At the HSE06+SOC level, Al0.6875Ga0.3125N/AlN on In0.14Al0.86N(10−10) shows an electron barrier from the first layer into the second of 0.463 eV, a calculated first layer's gap of 4.59 eV and a calculated second layer's gap of 5.41 eV.

At the r2SCAN+rVV10 with HSE06 band edges level, Mo0.75W0.25Se2 on MoSeS (remark: this method failed a lab check: barrier for holes) shows a hole barrier from the lower sheet into the upper of -0.739 eV.

At the r2SCAN+rVV10 level, SrTiO<sub>3</sub>(100) (Pm-3m) covered by KF(100) (Fm-3m), lattice match 3 shows a work of separation of 1.45 J/m², a shortest distance across of 2.05 Å and an interface dipole of -2.32 eV.

At the r2SCAN level, Lu<sub>2</sub>Hf<sub>2</sub>Ti<sub>2</sub>Ga<sub>3</sub>N<sub>3</sub> [Cmc2<sub>1</sub>, no. 36] shows a net moment of 0.00 μB/atom.

According to r2SCAN+rVV10, AlN(0001)B (P6<sub>3</sub>mc) covered by Mg(0001) (P6<sub>3</sub>/mmc), lattice match 2 has a shortest distance across of 2.40 Å.

At the r2SCAN level, double perovskite Sr<sub>2</sub>InSbO<sub>6</sub> shows a bulk modulus of 153 GPa.

According to r2SCAN+rVV10, NaF(100) (Fm-3m) covered by MgCu<sub>2</sub>(100) (Fd-3m) (remark: this method failed a lab check: work of separation) has a work of separation of 0.550 J/m².

At the HSE06+SOC level, In<sub>0.5625</sub>Al<sub>0.4375</sub>As/GaAs<sub>0.5</sub>Sb<sub>0.5</sub> grown on InP(001) shows an electron barrier from the first layer into the second of 0.0621 eV, a hole barrier from the first layer into the second of -0.614 eV, a calculated first layer's gap of 1.29 eV and a calculated second layer's gap of 0.741 eV.

At the r2SCAN+rVV10 level, P21/m MoTe2(001) on Pmc21 AlGaN2(100) [wurtzite (11-20)], fit 3 (remark: this method failed a lab check: work of separation) shows a work of separation of 0.364 J/m².

According to r2SCAN+rVV10 with HSE06 band edges, Fm-3m Rb2S(111) on F-43m CdTe(110) has a valence offset (film less substrate) of 1.18 eV and a conduction offset (film less substrate) of 2.85 eV.

At the r2SCAN+rVV10 with HSE06 band edges level, the NaF(100) (Fm-3m)/Ca<sub>4</sub>P<sub>2</sub>O(001) (I4/mmm) interface, lattice match 2 shows a valence offset (film less substrate) of -5.69 eV and a conduction offset (film less substrate) of 1.11 eV.

According to r2SCAN+rVV10, KMgF<sub>3</sub>(100) (Pm-3m) covered by Dy(10-10) (P6<sub>3</sub>/mmc) (remark: this method failed a lab check: work of separation) has a work of separation of 0.836 J/m².

According to r2SCAN+rVV10 with HSE06 band edges, Fm-3m LiBr(100) on I41/a BaMoO4(001) has a valence offset (film less substrate) of 1.63 eV and a conduction offset (film less substrate) of 2.23 eV.

According to r2SCAN, YBiHf<sub>2</sub>O<sub>8</sub> [P1, no. 1] has a net moment of 0.00 μB/atom.

According to r2SCAN+rVV10, F-43m ZnS(110) on I-42d CuAlS2(110) has a work of separation of 1.42 J/m², a shortest distance across of 2.26 Å and an interface dipole of -0.293 eV.

At the HSE06 with spin-orbit coupling where it matters, at 300 K level, Hg<sub>4</sub>InGa<sub>7</sub>O<sub>16</sub> [C2/m, no. 12] shows a density-of-states mass of the electrons in HSE06 of 0.21 mₑ.

At the r2SCAN+rVV10 level, the tetragonal zirconia-structured HfO<sub>2</sub>(101)–Ir(001) interface shows a spacing of 1.38 Å.

At the r2SCAN+rVV10 with HSE06 band edges level, the Mo<sub>2</sub>N(100) (I4<sub>1</sub>/amd)/MgTe(10-10) (P6<sub>3</sub>mc) contact (remark: this method failed a lab check: a barrier's change between two metals on one substrate) shows an electron barrier of 1.17 eV and a hole barrier of 1.94 eV.

At the DD-r2SCANH with spin-orbit coupling level, Zn<sub>8</sub>TeSe<sub>2</sub>S<sub>5</sub> [C2, no. 5] shows an excess of the least direct gap over the band gap by DD-r2SCANH of 0.00 eV.

At the r2SCAN with HSE06 band edges level, Cd on Si(111) shows an electron barrier of 0.826 eV and a hole barrier of 0.293 eV. Measurements on Cd on Si find a Schottky barrier for electrons of 0.78 eV (n-type Si, electrochemically deposited polycrystalline metal, I-V).

According to r2SCAN+rVV10 with HSE06 band edges, the Ba<sub>4</sub>Ta<sub>2</sub>O<sub>9</sub>(10-10) (P6<sub>3</sub>/m)/BeS(110) (F-43m) interface has a valence offset (film less substrate) of 2.33 eV and a conduction offset (film less substrate) of 3.85 eV.

According to r2SCAN, Sr2NF [I41/amd] has a net moment of 0.00 μB/atom.

At the r2SCAN level, Ca<sub>3</sub>Hf<sub>2</sub>O<sub>7</sub> [Cmc2<sub>1</sub>, no. 36] shows a calculated band gap of 5.04 eV.

At the r2SCAN+rVV10 with HSE06 band edges level, the PbF<sub>2</sub>(111) (Fm-3m)/MoS<sub>2</sub>(0001) (P6<sub>3</sub>/mmc) interface shows a valence offset (film less substrate) of -1.57 eV and a conduction offset (film less substrate) of 2.41 eV.